Calculations on Ta on Cd's site in zinc-blende CdTe in F-43m (charge +3, atom: Te with 1 Ta at 2.64 Å and 3 Cd at 3.08 Å, 2.6 Å from the defect) with PBEsol ΔSCF on r²SCAN geometries (remark: such values missed their lab check, which had only other elements; less sure, as charge may have moved towards the hole) yield a change in tellurium 3d binding energy from its perfect-crystal value of 1.02 eV.